Computed values

MgGa2S4 (space group Cmcm) by HSE06 (remark: doubtful: it includes the strain energy of another functional's geometry) => heat of formation -0.81 eV atom⁻¹
Pt2CoAl3 (space group P4/mmm), +1.5% uniaxial strain along [110], other dimensions held by HSE06 (remark: without LO-TO splitting) => top zone-centre optical mode 377 cm-1
Ba2LuAsO6 (space group Fm-3m) by r²SCAN => average high-frequency dielectric constant 4.209, long-wavelength index of refraction (isotropic average) 2.052, birefringence (n_e − n_o) 0.000
Zr3Hf2NbN6 (space group P3m1) by MACE-MPA-0 (machine-learned potential) => bulk modulus B_0 267 GPa
Sr2Mg3O5 (space group Immm) by r²SCAN+D3(BJ)-ATM => calculated band gap 2.45 eV
Na3EuBi2S6 (space group C2/m) by HSE06 => heat of formation -1.08 eV atom⁻¹
GeTe3 (space group P4/mmm) by PBEsol => lowest optical-branch frequency at the BZ center (negative for an imaginary mode) -82.31 cm-1
LaInSe2 (space group Pmn2_1) by TASK => hole conductivity effective mass (directional harmonic mean) 0.350 m_e
BeCu2BrCl3 (space group Cm), -2.4% biaxial strain in the (010) plane by GFN1-xTB (tight binding) => lowest optical-branch frequency at the BZ center (negative for an imaginary mode) 63.75 cm-1
PbWO3 (space group Pm-3m) by PBEsol => N(E) within ~0.4 eV of E_F 0.410 states/eV per atom, Γ-point frequency of the computational cell's topmost phonon branch 706.3 cm-1
Lu4CS2 (space group Cmmm) by r²SCAN+SOC => heat of formation -1.48 eV atom⁻¹
CdZn5SSe5 (space group Pm), on the lattice of MgZn5SSe5 by r²SCAN => lowest optical-branch frequency at the BZ center (negative for an imaginary mode) 38.41 cm-1, average high-frequency dielectric constant 6.273, long-wavelength index of refraction (isotropic average) 2.505
Nb2B (space group R-3m), on the lattice of Zr2B by HSE12s => calculated band gap 0.00 eV
Mg2Zn3S2Se3 (space group R3m) by PBEsol => low-frequency dielectric constant 8.8
ZrTiCl4F2 (space group I4/mmm) by PBEsol => isotropic Poisson ratio (VRH) 0.288, longitudinal wave velocity of the polycrystalline aggregate 5.884 km s⁻¹, isotropic aggregate V_S 3.210 km s⁻¹, Debye temperature Θ_D from the average sound velocity 369.1 K
CdZnGeO4 (space group Pmc2_1) by r²SCAN0 => calculated minimum direct energy gap 3.157 eV
ZrTi2Pt3Si3 (space group P3m1), +2% biaxial strain in the (0001) plane, other dimensions held by PBEsol => low-frequency dielectric constant 23.3
AuSbTe (space group C2/c) by HSE06 => calculated minimum direct energy gap 0.799 eV
TlAsTe2 (space group R3m) by LC-ωPBE+SOC => lowest optical-branch frequency at the BZ center (negative for an imaginary mode) -125.3 cm-1
Sr2KTl3O4 (space group Cm) by rVV10 => longitudinal wave velocity of the polycrystalline aggregate 2.915 km s⁻¹, isotropic aggregate V_S 1.554 km s⁻¹, Debye temperature Θ_D from the average sound velocity 186.3 K
LaInSiGe (space group P3m1) by MACE-MPA-0 (machine-learned potential) => G_VRH 21.61 GPa, aggregate Young's modulus Y (VRH) 58.10 GPa, Γ-point frequency of the computational cell's topmost phonon branch 278.7 cm-1, ΔE_mix vs. P-3m1 LaInSi2 and P-3m1 LaInGe2 10.01 meV atom⁻¹, isotropic Poisson ratio (VRH) 0.344, longitudinal wave velocity of the polycrystalline aggregate 3.891 km s⁻¹
Zn2Zr3O8 (space group C2/m) by r²SCAN => mean atomic volume 12.8 A^3/atom
YRhTe (space group F-43m) by SevenNet-0 (machine-learned potential) => bulk modulus B_0 109 GPa
Ca2HfNbN4 (space group P2/m) by MACE-MPA-0 (machine-learned potential) => heat of formation -1.43 eV atom⁻¹